{"compound": "Ti2VO4", "space_group": "Fdd2, #43", "method": "DFT (HSE06)", "band gap of the HSE06 run from which G0W0 starts [eV]": 1.40}
{"compound": "Ca3SbN", "space_group": "Pm-3m", "method": "r2SCAN+rVV10", "net magnetic moment [μB per atom]": 0.00}
{"compound": "HfCoSn", "space_group": "P-62m, #189", "method": "r2SCAN", "formation energy [eV per atom]": -0.38}
{"compound": "Ag2HgSiTe4", "space_group": "I-42m", "method": "HSE06", "calculated least direct gap [eV]": 0.64, "calculated band gap with spin-orbit coupling [eV]": 0.40}
{"compound": "Mn2FeB2", "space_group": "Cmmm, #65", "system": "(041) surface", "method": "r2SCAN", "work function [eV]": 4.65}
{"compound": "Mg3Ni3MnO8", "space_group": "R-3m, #166", "method": "r2SCAN+U", "bulk modulus [GPa]": 168}
{"compound": "Ca2Cu2Sn", "space_group": "C2/c, #15", "method": "r2SCAN", "net magnetic moment [μB per atom]": 0.00}
{"compound": "CdZnSi2As4", "space_group": "I-4, #82", "method": "HSE06", "volume [Å³ per atom]": 22.8}
{"compound": "V2Cr2C3", "space_group": "Cmcm", "system": "(023) surface", "method": "r2SCAN", "work function [eV]": 4.09}
{"compound": "PtCu2", "space_group": "P-3m1, #164", "method": "r2SCAN", "shear modulus [GPa]": 77, "Young's modulus [GPa]": 204}
{"compound": "MgMnTi2O6", "space_group": "R3", "system": "(10-17) surface", "method": "r2SCAN", "surface energy [J/m²]": 1.11}
{"compound": "CaTi2O4-type Fe3O4", "system": "start: HSE06", "method": "G0W0 from HSE06", "band gap by G0W0 from HSE06 [eV]": 1.33, "least direct gap within one spin by G0W0 from HSE06 [eV]": 1.51, "splitting of the conduction edge between the spins by G0W0 from HSE06 [eV]": 0.00, "splitting of the valence edge between the spins by G0W0 from HSE06 [eV]": 0.00}
{"compound": "V5Se2S6", "space_group": "C2/m, #12", "method": "the RPA on formation and cohesion (on r2SCAN's orbitals)", "formation energy by the RPA [eV per atom]": -1.01}
{"compound": "Mg3SiO4F2 norbergite", "method": "HSE06", "calculated band gap [eV]": 7.25}
{"compound": "C15 Laves phase CeIr2", "method": "r2SCAN", "remark": "the magnetic order is undecided", "largest atomic moment [μB]": 0.36, "magnetisation [T]": 0.08, "size of the spin polarisation at Fermi level [%]": 4, "lead of parallel spins over the best other order [meV per magnetic atom]": 3}
{"compound": "MnGa6", "space_group": "P21/m", "system": "(011) surface", "method": "r2SCAN", "work function [eV]": 4.26}
{"compound": "CaAs2", "space_group": "Pna21", "method": "r2SCAN", "formation energy [eV per atom]": -0.73}
{"compound": "Ge2TeSe", "space_group": "R-3m, #166", "method": "G0W0 with spin-orbit coupling", "calculated band gap [eV]": 0.36}
{"compound": "Ba3Ga(BO3)3", "space_group": "R-3, #148", "method": "HSE06", "calculated band gap [eV]": 5.89}
{"compound": "Cs2KSbF6", "space_group": "Fm-3m, #225", "method": "diffusion Monte Carlo on cohesion (with LDA's fixed nodes)", "cohesive energy by diffusion Monte Carlo [eV per atom]": 3.79}
{"compound": "ZnInAlO4", "space_group": "Cmcm, #63", "method": "HSE06", "calculated band gap [eV]": 3.34}
{"compound": "ScTi2N3", "space_group": "P-3m1", "method": "linear response in PBEsol", "electron-phonon coupling λ": 0.51}
{"compound": "TiWP2", "space_group": "Imm2", "method": "r2SCAN", "shear modulus [GPa]": 120, "Young's modulus [GPa]": 300}
{"compound": "Ta6Fe16Ge7", "space_group": "Fm-3m, #225", "system": "(100) surface", "method": "r2SCAN", "surface energy [J/m²]": 2.08}
{"compound": "Rb6Au2Se", "space_group": "R-3m, #166", "method": "r2SCAN+rVV10", "net magnetic moment [μB per atom]": 0.00}
{"compound": "La3Ni2Ge2", "space_group": "Immm, #71", "method": "r2SCAN", "shear modulus [GPa]": 21, "Young's modulus [GPa]": 58}
{"compound": "Mn3(AsO4)2", "space_group": "P21/c, #14", "method": "r2SCAN+U", "density [g/cm³]": 4.32, "energy above competing phases [meV/atom]": -17}
{"compound": "ScO2H", "space_group": "R-3m, #166", "method": "r2SCAN", "shear modulus [GPa]": 51, "Young's modulus [GPa]": 139}
{"compound": "Nb2CS MAX phase", "space_group": "P63/mmc", "method": "derived from the RPA on formation and cohesion (on r2SCAN's orbitals)", "heat of formation per weight by the RPA [kJ/g]": 1.597}
{"compound": "K2Mn2Si3O9", "space_group": "Pc, #7", "method": "HSE06", "calculated band gap [eV]": 3.91}
{"compound": "scheelite-type KReO4", "method": "r2SCAN", "shear modulus [GPa]": 14, "Young's modulus [GPa]": 35}
{"compound": "BaCaBiF7", "space_group": "P21/c, #14", "system": "(12-1) surface", "method": "r2SCAN+rVV10", "remark": "perhaps lowered by a distortion", "surface energy [J/m²]": 0.54}